DFT results

Compound; Space group; Case; Functional; Theoretical band gap [eV]
orthorhombic NiIrGeSi; Pmm2, no. 25; -; PBE; 0.00
half-Heusler TiPtGe; F-43m; (110) surface, 8.4 Å film; r2SCAN; 0.00
rhombohedral MoS2; -; sheet, 3 monolayers; HSE06; 1.57
tetragonal BaSnF4; -; -; PBE0@PBE; 5.15